Task: estimate the DFT-r2SCAN result for IrGa (C2/m).
Answer: absorption of a small sphere in water (400 to 700 nm) 15 μm²/μm³ and absorption of a small sphere in water (700 to 1350 nm) 6.0 μm²/μm³

Q: What does r2SCAN+rVV10 give for triclinic InSnS2 (P-1)?
A: The electrons per atom (filled shells, S 3p) is 4.6 and the band centre from the valence band top (filled shells, S 3p) is -3.17 eV.

Task: estimate the DFT-HSE06 result for trigonal BaMgO2 (P3_121).
Answer: computed least direct gap 4.82 eV and computed band gap with spin-orbit coupling 4.70 eV

Q: What does DFT-r2SCAN give for Y3Fe6Co2Ni (R-3m)?
A: The states at the Fermi level per eV per atom of its element (Y 4d) is 0.46, the states at the Fermi level per eV per atom of its element (Fe 3d) is 0.56, the states at the Fermi level per eV per atom of its element (Co 3d) is 0.44 and the states at the Fermi level per eV per atom of its element (Ni 3d) is 0.30.

Task: estimate the DFT-r2SCAN result for tetragonal Hf4CuZn3 (P4/mmm).
Answer: states at Fermi level with spin-orbit coupling 0.63 per eV per atom and cohesive energy with spin-orbit coupling 4.24 eV/atom

Q: What does DFT-r2SCAN give for trigonal Hf2N2S (P-3m1)?
A: The elastic constant (C11) is 308 GPa, the elastic constant (C12) is 151 GPa, the elastic constant (C13) is 101 GPa, the elastic constant (C33) is 284 GPa, the elastic constant (C44) is 100 GPa and the elastic constant (C14) is 26.1 GPa.

Task: estimate the r2SCAN+rVV10 result for hexagonal Sr2Au2BiP (P-6m2).
Answer: colour CIELAB (L*) 75, colour CIELAB (a*) -4, colour CIELAB (b*) 2 and colour CIELAB (C*) 4

Q: What does r2SCAN shifted to the HSE06 gap give for LiNiN (Pmc21)?
A: The computed onset above band gap is 0.27 eV, the onset of direct absorption at 10 per μm is 2.51 eV, the direct absorption at 589 nm is 0.00 per μm and the efficiency of an ideal solar cell 0.5 μm thick by direct absorption is 11.5 %.

Task: estimate the DFT-r2SCAN result for NiZn2 (Pnma).
Answer: colour CIELAB (L*) 78, colour CIELAB (a*) 4, colour CIELAB (b*) 9 and colour CIELAB (C*) 10

Task: estimate the r2SCAN+U+rVV10 result for monoclinic KCdVCl6 (Cc).
Answer: nearest neighbours (V–Cl) 2.39 Å, nearest neighbours (Cd–Cl) 2.61 Å and nearest neighbours (K–Cl) 3.07 Å

Q: What does r2SCAN+rVV10 give for the Mössbauer signal from 119Sn nuclei in trigonal ordered SnI1.75Br0.25 (P3m1)?
A: The mean isomer shift against CaSnO3 or SnO2 is 4.08 mm/s.

Q: What does DFT-r2SCAN give for orthorhombic BaMg5Ga3 (Cmcm)?
A: The nearest neighbours (Mg–Ga) is 2.73 Å and the nearest neighbours (Ba–Ga) is 3.59 Å.